Simulation summary

Formula  Space group  experiment  Functional  Result
Gd2NiMnO6  #14  -  PBE  density 7.72 g/cm³; energy above competing phases 1 meV/atom; cohesive energy 5.91 eV/atom
K2MgFeH6  #225  -  r2SCAN  density 2.53 g/cm³; energy above competing phases 123 meV/atom; cohesive energy 2.36 eV/atom
FeCl3·2H2O  #12  -  r²SCAN+rVV10  density 2.50 g/cm³; energy above competing phases -3 meV/atom; cohesive energy 3.50 eV/atom
LiFeTcO4  Imma  -  HSE06  density 5.02 g/cm³
NaPd2O4  Pm  -  r2SCAN  density 5.40 g/cm³; cohesive energy 3.75 eV/atom
CsCl-type RhAl  -  density = 8.1 g/cm³ (X-ray)  r2SCAN  density 8.18 g/cm³; cohesive energy 5.68 eV/atom; states at Fermi level 0.214 per eV per atom
K2ScCrO4  #10  -  r²SCAN+U  density 3.87 g/cm³; energy above competing phases 22 meV/atom
Cs2InAsTe  #46  -  r2SCAN  density 4.39 g/cm³; energy above competing phases 50 meV/atom; cohesive energy 2.63 eV/atom